Formula & Space group & Case & Functional & Remark & Result \\
\hline
reaction CH3OH* → CH3* + OH* on Ru(0001) precovered with 1.9 (MeCp) per nm² & - & periodic surface cell of 1.59 square nanometres & optB88-vdW//rev-vdW-DF2 & not checked against measurements & ΔE_rxn (species adsorbed separately) -0.87 eV \\
α-AlF₃, (112̄0) surface & - & reaction Al(HCOO)* + 2 F* → Al vacancy + AlF2(HCOO)(g) at a top Al atom (originally bonded to 5 F), in-plane supercell area: 1.39 nm2 & RPBE//r²SCAN+rVV10 & not checked against measurements & desorption energy of the volatile etch product 2.40 eV \\
wurtzite gallium(III) nitride & #186 & iron–vacancy defect pair (Fe_{Ga}–V_{N}), total magnetization (μB): 4 for q = +2, 5 for q = +1 & HISS & - & generalised configuration coordinate offset ΔQ between the +2 and +1 charge states 6.02 amu^½ Å; ΔR_max between charge states +2 and +1 0.39 Å \\
amorphous In-Ga mixed oxide with a molar In-to-Ga ratio of 3:1 & - & O atom (bonded to 4 In; 3.10 Å from the defect) at an O vacancy (charge +2; the missing O was bonded to 3 In; nearest metals In at 2.2 Å, In at 2.3 Å, In at 2.4 Å, Ga at 3.6 Å and Ga at 3.8 Å) & DFT (r2SCAN) & such values missed their lab check; a learned potential made the glass; includes a lasting rearrangement of the glass & oxygen-17 quadrupolar coupling C_Q -0.94 MHz; EFG tensor asymmetry 0.11 \\
SiH₂I₂(ad) → SiH₂I(ad) + I(ad) on Co/Si-terminated CoSi(100) precovered with CH₂CHCH₂ at 3.4 × 10¹⁴ cm⁻² & - & periodic surface cell of 1.17 square nanometres & RPBE//rev-vdW-DF2 & the barrier may be too high, as the path starts above the reactants' lowest state; the layer rearranges into a higher form than its reference, and a lower one may exist & saddle-point energy with respect to the gaseous reactant 1.33 eV; ΔETS relative to the clean surface (gas-phase reference for both) 2.42 eV \\
gaseous Zn(CH2tBu)Cl & - & name: chloro(neopentyl)zinc & G0W0@ωB97X-D3(BJ)//ωB97X-D3(BJ) & not checked against measurements & binding energy of the occupied level numbered 14 from the HOMO, degenerate sets counted once 18.1 eV; binding energy of the occupied level numbered 15 from the HOMO, degenerate sets counted once 21.8 eV; binding energy of the occupied level numbered 16 from the HOMO, degenerate sets counted once 22.5 eV; binding energy of the occupied level numbered 17 from the HOMO, degenerate sets counted once 24.0 eV; binding energy of the occupied level numbered 18 from the HOMO, degenerate sets counted once 25.9 eV \\
alpha-quartz SiO2 & P3221 & Al on Si's site next to Sn on Si's site, net spin 0 μB at charge -1 and 1 μB at charge -2 & HISS & the same atoms are lower as another defect; the pair isn't bound at some charges & generalised configuration coordinate offset ΔQ between the -1 and -2 charge states 5.77 amu^½ Å; ΔR_max between charge states -1 and -2 0.51 Å \\
BN & F-43m & interstitial B, net spin 0 μB at charge +3 and 1 μB at charge +2 & HISS & one charge is never the lowest (negative U); one vibration describes it poorly; other motions may carry the capture; from an extrapolated curve; such barriers missed their lab check, and real ones can be far lower & Marcus barrier for valence-band hole capture by the +2 charge state 0.08 eV \\
bare Rh(111) substrate & - & ordered monolayer of the phosphonic acid C12H27O3P (R-PO(OH)2 → RPO3* + H2, R = dodecyl), grafting density 3.22 molecules/nm², 1 per simulation cell & r²SCAN+rVV10 on rev-vdW-DF2 geometries & not checked against measurements & reaction energy per molecule relative to the uncoated surface and gas-phase molecules (negative = favorable) -1.96 eV; φ (uncoated substrate) 5.26 eV \\
reaction O2* → 2 O* on Si-terminated ZrSi2(021) (axes c < a < b) & - & - & rev-vdW-DF2 & it probably has a faster way to split; the saddle is mainly another motion than the bond's breaking & breaking O–O bond length in the transition state 1.51 Å; magnitude of the TS imaginary frequency with the slab atoms held fixed 139 cm-1; net Bader charge of the adsorbate at the transition state -1.42 e; ΔE_ZPE‡ for the forward reaction -0.02 eV \\
V & Im-3m & in tension along [111], other stresses relaxed & DFT (r2SCAN) & - & E_strain at tensile strain ε = 22.5% 154.8 meV/atom; E_strain at tensile strain ε = 25% 198.4 meV/atom \\
zincblende zinc(II) selenide & #216 & indium–vacancy defect pair (In_{Zn}–V_{Zn}), q = -1 & DFT (r2SCAN) & - & atoms-in-molecules (AIM) charge of one selenium atom 4.4 Å from the defect's center -0.80 e; average Bader charge of 4 Zn atoms 5.2 Å from the defect center 0.79 e; atoms-in-molecules (AIM) charge of one zinc atom 5.9 Å from the defect's center 0.79 e \\
self-trapped holes (a peroxide at charge +2) in amorphous Ga-Zn oxide (Ga:Zn = 1:2) & - & on atoms up to a few Å from an O site at the VB top, whose original bonds to Zn measured 1.94, 1.95, 1.99 and 2.04 Å & DFT (r2SCAN) & a learned potential made the glass; not checked against measurements, and a related check on crystals missed; one site in one model; the holes would rather be in the valence band & (0/2+) defect level below the bottom of the conduction band 2.05 eV; (0/2+) defect level above the top of the valence band -0.50 eV \\
Ta diffusing along a symmetric Σ5 (310)[001] tilt boundary in BCC molybdenum & - & - & DFT (r2SCAN) & this method missed its lab check; may depend on the cell's width & barrier to tantalum migration by an interstitial or interstitialcy mechanism along [001] 1.17 eV; barrier to tantalum migration by an interstitial or interstitialcy mechanism along [13̄0] 2.07 eV \\
bare monoclinic HfO2(-111) & - & surface Hf atom (bonded to 6 O, and to Cl of the adsorbate; 1.3 Å below the adsorbate-free surface's top heavy atom; one of 3 alike) beside reacted SOCl2 (split into ClOS (on Hf and O) and Cl (on Hf)), coverage 0.76 per nm² & r²SCAN ΔSCF on r²SCAN+rVV10 geometries & its lab check passed, but had no case like this; other products may be lower; less sure for a transition metal in a compound & EB(Hf 4f7/2) − EB(substrate Hf 4f7/2) 0.11 eV; Hf 4f7/2 BE shift from the substrate line (initial-state part only) 0.09 eV; ΔBE_final(Hf 4f7/2) vs. substrate peak 0.02 eV \\
a-La₂Hf₂O₇ & - & reaction Hf-O + H2 → Hf-H + H-O of one molecule with one Hf-O bond, at one 1.98 Å bond of the attacked HfO6 unit, selected for low transition-state energy, the leaving O bound to 1 Hf and 2 La at 106° and 128° from the bond & rev-vdW-DF2 on r²SCAN+rVV10 geometries & barely checked against measurements; a learned potential made the glass; other bonds change too; probably about 0.2 eV too low, to judge by coupled cluster on molecules; the search is unsure in glasses with a metal; the attacked bond doesn't fully break & barrier height from the molecule's lowest-energy configuration adjacent to the bond 0.76 eV \\